Computed values

compound & space group & system & method & remark & result \\
\hline
Al$_3$As$_2$P & Cmc2$_1$ & - & GFN1-xTB (tight binding) & - & B$_0$ 68 GPa \\
rubidium tetrahydroborate & - & (001) film, ~10 Å thick, indexed on the ordered crystal's axes, outermost H replaced by F & DFT-HSE06 & - & computed minimum direct band gap 6.756 eV \\
HfTe3 & - & neutral Te vacancy (next to 4 Hf) in a sheet, 32-atom cell & DFT-r2SCAN & doubtful & WF 5.21 eV \\
Nb$_2$CAs MAX phase & - & point defect B$_{C}$, 25% B doping & WC & - & electronic DOS in a window of about ±0.4 eV centered on the Fermi energy 0.320 states/eV per atom \\